DFT results

the reaction RuO(cymene)* → Ru(cymene)* + O* on Ru(10-15) (cymene: p-cymene) was studied in harmonic transition-state theory on r2SCAN+rVV10//rev-vdW-DF2 (remark: the same calculation in rev-vdW-DF2 missed its lab check on barriers; the barrier may be far too high, as the path may not begin at the reactant's lowest pose), where its log10 of the reverse rate constant in s⁻¹ at 300 °C, per site at unit coverages equals 2.1. Within harmonic transition-state theory on optB88-vdW//rev-vdW-DF2, the reaction W((CH3)3CN)2(CH3NCH2)(N(CH3)2)* → W((CH3)3CN)2(N(CH3)2)* + CH3NCH2* on Si-terminated tetragonal WSi2(112) (remark: the same calculation in rev-vdW-DF2 missed its lab check on barriers; the surface itself rearranges; the barrier may be too low, as DFT didn't follow the whole path) is found to have a log10 of the reverse rate constant in s⁻¹ at 300 °C, per site at unit coverages of 2.7. Within harmonic transition-state theory on RPBE//rev-vdW-DF2, the reaction Ti(CH3)2Cp2* → Ti(cyclo[CCHCHCHCH])(CH3)2(Cp)* + H* on Si-terminated TiSi(210) (axes b < c < a) is found to have a log10 of the reverse rate constant in s⁻¹ at 300 °C, per site at unit coverages of 4.9 and a log10 of the probability of reaction per surface impingement from the gas at 300 °C of -18.0. Within harmonic transition-state theory on optB88-vdW//rev-vdW-DF2, iodine abstraction from adsorbed Al(Me-amd)I by the aluminum/cobalt-terminated (110) face of CoAl to leave Al(Me-amd) and I on the surface (Me-amd: N,N'-dimethylacetamidinate) (remark: the same calculation in rev-vdW-DF2 missed its lab check on barriers) is found to have a log10 of the reverse rate constant in s⁻¹ at 300 °C, per site at unit coverages of 10.7.